transition-state theory on rev-vdW-DF2//r2SCAN+rVV10 gives tetrakis(dimethylamido)hafnium adsorbed on a full inhibitor layer of aniline (bound by aniline → C6H6N* + ½ H2; 2.7 per nm²), less one molecule per cell, on clean (110) surface of tungsten (1.48 nm² supercell) (remark: not checked against measurements; with estimated vibrations) an Arrhenius E_a for molecular desorption at 250 °C of 0.76 eV, a base-10 logarithm of the rate constant for desorption of the intact molecule in s⁻¹ at 150 °C of 10.0, a base-10 logarithm of the rate constant for desorption of the intact molecule in s⁻¹ at 250 °C of 11.7 and a base-10 logarithm of the rate constant for desorption of the intact molecule in s⁻¹ at 350 °C of 12.9. transition-state theory on HSE06-D3(BJ)//r2SCAN+rVV10 predicts that the reaction MoO2Cl2 → MoO2Cl* + Cl* at a full inhibitor layer of aniline (bound by aniline + OH* → C6H6N* + H2O; 4.9 per nm²), less one molecule per cell, on hydroxylated wurtzite ZnO(0001) (5.6 bridging OH/nm²) (at a gas pressure of 10 Pa, in a 1.44 nm² simulation cell) (remark: not checked against measurements; from a constrained structure, not a true saddle; the polar slab has an unscreened field; the top may be a constrained point on the way into the layer; the top of the way in, as none of the reaction's own was located; with estimated vibrations) has a lg(k/s⁻¹) for the reaction starting from the adsorbed state, 400 °C of 8.2. optB88-vdW//r2SCAN+rVV10 gives tetrakis(dimethylamido)hafnium adsorbed on a full inhibitor layer of 3-hexyne (bound by hexyne + H* → C6H11*; 3.1 per nm²) on O-terminated TiN(111) with 1 ML O on the sites of the next N layer and H on 1/3 of the O atoms (1.62 nm² supercell) (remark: not checked against measurements) a molecular ΔE_ads (negative for binding) of -0.90 eV. rev-vdW-DF2//r2SCAN+rVV10 predicts that the reaction Mo(PhEt)2 → C16H19Mo* + H* (by C-H scission; Mo(PhEt)2 = bis(ethylbenzene)molybdenum) on amorphous WO3 with 4.1 OH/nm² (model of the native oxide on W) (1.46 nm² supercell) (remark: r2SCAN+rVV10 missed its lab check on barriers; a lower path may exist; one patch of a glass that a learned potential made) has an energy of the transition state with respect to the separated reactants of 1.82 eV. rev-vdW-DF2//r2SCAN+rVV10 gives the reaction [C4H9S]* + Ru(EtCp)2 → EtCp* + [C4H9S]Ru(EtCp) (Ru(EtCp)2 = bis(ethylcyclopentadienyl)ruthenium) at a full inhibitor layer of butanethiol (bound by BuSH → C4H9S* + ½ H2; 5.9 per nm²) on clean (100) surface of copper (1.01 nm² supercell) (remark: not checked against measurements; a surface atom is drawn up, over an unknown barrier; an inhibitor lifts off the surface, over an unknown barrier; crowded by its periodic images; from a constrained structure, not a true saddle) an activation energy E_a referenced to the adsorbed state of 4.88 eV. HSE06-D3(BJ)//r2SCAN+rVV10 gives the reaction [C6H6N]* + MoO2Cl2 → Cl* + [C6H6N]MoO2Cl at a full inhibitor layer of aniline (bound by aniline + NH2* → C6H6N* + NH3; 3.8 per nm²), less one molecule per cell, on aminated monoclinic HfO2(001) with 3.8 × 10¹⁴ cm⁻² bridging NH2 and 3.8 × 10¹⁴ cm⁻² bridging OH (1.06 nm² supercell) (remark: not checked against measurements; in the adsorbed product the ligand only bridges to the surface; the slab has a lower form) a ΔE_r for forming the adsorbed products from the non-interacting reactants of -1.47 eV. HSE06-D3(BJ)//r2SCAN+rVV10 predicts that the reaction N-H* + Hf(NMe2)4 → N-Hf(NMe2)3* + HNMe2 (Hf(NMe2)4 = tetrakis(dimethylamido)hafnium) at a full inhibitor layer of (3-aminopropyl)triethoxysilane (bound by APTES → SiC9H22NO3* + H*; 1.7 per nm²) on amorphous Si3N4 film surface with NH2 and NH site densities of 4.3 and 4.3 nm⁻², respectively (1.16 nm² supercell) (remark: not checked against measurements; its edge-sharing tetrahedra may be unusually reactive; one patch of a glass that a learned potential made; the reference layer relaxed to a lower form; the slab has a lower form) has a ΔE_r for forming the adsorbed products from the non-interacting reactants of -1.30 eV. transition-state theory on optB88-vdW//r2SCAN+rVV10 gives MoO2Cl2 adsorbed on a full inhibitor layer of (dimethylamino)dimethyl(3,3,3-trifluoropropyl)silane (bound by SiMe2(C2H4CF3)(NMe2) → SiC7H15NF3* + ½ H2; 2.0 per nm²) on clean (110) surface of molybdenum (1.54 nm² supercell) (remark: not checked against measurements; the adsorbed precursor is ionized, so this holds only at about one per cell; with estimated vibrations) an Arrhenius E_a for molecular desorption at 400 °C of 0.79 eV, a base-10 logarithm of the rate constant for desorption of the intact molecule in s⁻¹ at 250 °C of 8.8, a base-10 logarithm of the rate constant for desorption of the intact molecule in s⁻¹ at 400 °C of 10.6 and a base-10 logarithm of the rate constant for desorption of the intact molecule in s⁻¹ at 550 °C of 11.6. transition-state theory on HSE06-D3(BJ)//r2SCAN+rVV10 gives the reaction Ru(tmm)(CO)3 → Ru(tmm)(CO)2* + CO (Ru(tmm)(CO)3 = tricarbonyl(trimethylenemethane)ruthenium) at a full inhibitor layer of 3-hexyne (bound by hexyne + H* → C6H11*; 2.8 per nm²) on native cobalt oxide, modelled as wurtzite CoO(0001) with 5.7 bridging OH/nm² (at a gas pressure of 10 Pa, in a 1.40 nm² simulation cell) (remark: not checked against measurements; from a constrained structure, not a true saddle; with estimated vibrations) a lg(k/s⁻¹) for the reaction starting from the adsorbed state, 250 °C of -30.3. transition-state theory on optB88-vdW//r2SCAN+rVV10 predicts that the reaction Ru(EtCp)(dmpd) → C14H19Ru* + H* (by C-H scission; Ru(EtCp)(dmpd) = (2,4-dimethylpentadienyl)(ethylcyclopentadienyl)ruthenium) on clean (111) surface of platinum (at a gas pressure of 10 Pa, in a 1.07 nm² simulation cell) (remark: r2SCAN+rVV10 missed its lab check on sticking probabilities; a higher saddle may lie on the way; assumes that the H is carried off; crowded by its periodic images; its electronic state is in doubt; the adsorbed molecule has a nearly broken bond) has a log10 of the site-normalised net rate (s⁻¹) at 150 °C, parallel reactions not considered of 3.7, a log10 of the site-normalised net rate (s⁻¹) at 250 °C, parallel reactions not considered of 4.1, a log10 of the site-normalised net rate (s⁻¹) at 350 °C, parallel reactions not considered of 4.1 and a log10 of the site-normalised net rate (s⁻¹) at 450 °C, parallel reactions not considered of 4.1. r2SCAN+rVV10 predicts that the reaction Ge-H* + MoO2Cl2 → Ge-(MoO2Cl2·H)* on Ge(100)-(2×1):H with one H per dimer atom (1.28 nm² supercell) (remark: this method missed its lab check on barriers) has an activation energy E_a referenced to the adsorbed state of 0.80 eV and an energy of the transition state with respect to the separated reactants of 0.33 eV. transition-state theory on rev-vdW-DF2//r2SCAN+rVV10 predicts that H2 adsorbed on hydroxylated monoclinic ZrO2(-111), with 4.5 bridging OH per nm², carrying the product of Mo(C6H6)2 → Mo(C6H6)* + C6H6 (at a gas pressure of 10 Pa, in a 1.33 nm² simulation cell) (remark: not checked against measurements; the precursor's own reaction is doubtful) has a log10(equilibrium coverage) of the molecularly adsorbed species at 250 °C, as a fraction of sites and with reactions neglected of -7.9. HSE06-D3(BJ)//r2SCAN+rVV10 gives the reaction O-H* + Hf(NMe2)4 → O-Hf(NMe2)3* + HNMe2 (Hf(NMe2)4 = tetrakis(dimethylamido)hafnium) at a full inhibitor layer of octylphosphonic acid (bound by OctPO3H2 + OH* → PC8H18O3* + H2O; 4.1 per nm²), less one molecule per cell, on amorphous SiO2 with 4.1 OH per nm² (1.45 nm² cell) (remark: not checked against measurements; an unconfirmed saddle; one patch of a glass that a learned potential made; the reference layer relaxed to a lower form; the slab has a lower form) an energy of the transition state with respect to the separated reactants of 0.68 eV and an activation energy E_a referenced to the adsorbed state of 1.50 eV. rev-vdW-DF2//r2SCAN+rVV10 gives the reaction MoF6 → MoF5* + F* on clean (10-10) surface of ruthenium (0.92 nm² supercell) (remark: r2SCAN+rVV10 missed its lab check on barriers; its electronic state is in doubt; r2SCAN+rVV10's magnetism here may be an artefact) an activation energy E_a referenced to the adsorbed state of 0.16 eV and an energy of the transition state with respect to the separated reactants of -2.58 eV. HSE06-D3(BJ)//r2SCAN+rVV10 with a CCSD(T) cluster correction gives the reaction Si-H* + MoCl5 → Si-MoCl4* + HCl on H-terminated Si0.5Ge0.5(100)-(2×1) (one H per dimer atom) (1.22 nm² supercell) (remark: not checked against measurements; one random arrangement of the alloy) a ΔE_r for forming the adsorbed products from the non-interacting reactants of -1.09 eV. transition-state theory on optB88-vdW//r2SCAN+rVV10 gives the reaction MoOCl4 → MoCl4* + O* on Si(100)-(2×1) surface with one NH2 and one H per dimer and all NH2 groups aligned on one side of the row (at a gas pressure of 10 Pa, in a 1.18 nm² simulation cell) (remark: r2SCAN+rVV10 missed its lab check on sticking probabilities; an electron probably moves on adsorption; with estimated vibrations) a log10 of the site-normalised net rate (s⁻¹) at 150 °C, parallel reactions not considered of 2.9, a log10 of the site-normalised net rate (s⁻¹) at 250 °C, parallel reactions not considered of 4.1, a log10 of the site-normalised net rate (s⁻¹) at 350 °C, parallel reactions not considered of 4.0 and a log10 of the site-normalised net rate (s⁻¹) at 450 °C, parallel reactions not considered of 3.8. r2SCAN+rVV10 gives the reaction Hf(NMe2)4 → C8H23HfN4* + H* (by C-H scission; Hf(NMe2)4 = tetrakis(dimethylamido)hafnium) at a full inhibitor layer of butanal (bound by butanal → C4H7O* + ½ H2; 6.1 per nm²), less one molecule per cell, on clean (0001) surface of cobalt (1.47 nm² supercell) (remark: not checked against measurements; a product has no bond to the surface, and might desorb; the inhibitors move aside, over an unknown barrier; the reference layer relaxed to a lower form) a ΔE_r for forming the adsorbed products from the non-interacting reactants of 0.64 eV. transition-state theory on HSE06-D3(BJ)//r2SCAN+rVV10 gives TiCl4 adsorbed on a full inhibitor layer of (dimethylamino)trimethylsilane (bound by SiMe3(NMe2) + H* → SiC3H9* + C2H7N; 3.4 per nm²) on amorphous TiO2 with 4.1 OH per nm² (1.46 nm² cell) (remark: not checked against measurements; one patch of a glass that a learned potential made; with estimated vibrations) an Arrhenius E_a for molecular desorption at 250 °C of 1.25 eV, a base-10 logarithm of the rate constant for desorption of the intact molecule in s⁻¹ at 150 °C of 3.4, a base-10 logarithm of the rate constant for desorption of the intact molecule in s⁻¹ at 250 °C of 6.2 and a base-10 logarithm of the rate constant for desorption of the intact molecule in s⁻¹ at 350 °C of 8.2. transition-state theory on rev-vdW-DF2//r2SCAN+rVV10 gives the reaction Ru(EtCp)2 → C14H17Ru* + H* (by C-H scission; Ru(EtCp)2 = bis(ethylcyclopentadienyl)ruthenium) at a full inhibitor layer of butanethiol (bound by BuSH → C4H9S* + ½ H2; 6.5 per nm²), less one molecule per cell, on pristine NiAl(110) (at a gas pressure of 10 Pa, in a 0.92 nm² simulation cell) (remark: not checked against measurements; a higher saddle may lie on the way; a lower path may exist; assumes that the H is carried off; the reference layer relaxed to a lower form; with estimated vibrations) a log10 of the site-normalised net rate (s⁻¹) at 150 °C, parallel reactions not considered of -39.1, a log10 of the site-normalised net rate (s⁻¹) at 250 °C, parallel reactions not considered of -31.7 and a log10 of the site-normalised net rate (s⁻¹) at 350 °C, parallel reactions not considered of -26.7. optB88-vdW//r2SCAN+rVV10 predicts that the reaction butanal → butanal* (bound by its C and its O, with one of the surface's OH pulled off it and onto the C) on model native oxide of Cu: Cu2O(100), bridging OH coverage 5.6 per nm² (1.43 nm² supercell) (remark: r2SCAN+rVV10 missed its lab check on barriers) has an activation energy E_a referenced to the adsorbed state of 0.88 eV and an energy of the transition state with respect to the separated reactants of 0.12 eV. r2SCAN+rVV10 predicts that the reaction Mo(MeCp)(CO)2(NO) → Mo(MeCp)(CO)(NO)* + CO (Mo(MeCp)(CO)2(NO) = dicarbonyl(methylcyclopentadienyl)(nitrosyl)molybdenum) on amorphous Ta2O5 with 4.7×10¹⁴ OH/cm² (1.27 nm² supercell) (remark: one patch of a glass that a learned potential made; other bonds change too; the slab has a lower form) has a Bader partial charge on the reacting O atom in the transition-state structure of -1.24 e, a Bader partial charge on the reacting Mo atom in the transition-state structure of 1.74 e and a Bader partial charge on the reacting C atom in the transition-state structure of 1.07 e. RPBE//r2SCAN+rVV10 predicts that the reaction RuCpEt(CO)2 → C9H9O2Ru* + H* (by C-H scission; RuCpEt(CO)2 = dicarbonyl(cyclopentadienyl)(ethyl)ruthenium) on disordered RuO2 on Ru(0001) with an OH density of 3.8 nm⁻² (ruthenium native-oxide model) (1.57 nm² supercell) (remark: r2SCAN+rVV10 missed its lab check on barriers; its electronic state is in doubt; one patch of a glass that a learned potential made) has an activation energy E_a referenced to the adsorbed state of 0.51 eV and an energy of the transition state with respect to the separated reactants of 1.00 eV. transition-state theory on r2SCAN+rVV10 gives the reaction [C4H10O3P]* + Ru(tmm)(CO)3 → [C4H10O3P]Ru(tmm)(CO)2* + CO (Ru(tmm)(CO)3 = tricarbonyl(trimethylenemethane)ruthenium) at a full inhibitor layer of butylphosphonic acid (bound by BuPO3H2 + OH* → PC4H10O3* + H2O; 3.4 per nm²) on a-MoO3 surface (4.1 OH nm⁻²) representing the native oxide of molybdenum (at a gas pressure of 10 Pa, in a 1.46 nm² simulation cell) (remark: not checked against measurements; an unconfirmed saddle; one patch of a glass that a learned potential made; with estimated vibrations) an Arrhenius activation energy referenced to the adsorbed state at 250 °C of 1.99 eV, a log10 of the prefactor of the reaction from the adsorbed state in s⁻¹ at 250 °C of 14.0, a lg(k/s⁻¹) for the reaction starting from the adsorbed state, 250 °C of -5.1, a log10 of the backward rate constant (s⁻¹) at 250 °C of 8.9 and a log10 γ (γ = reaction probability per collision) at 250 °C of -18.6.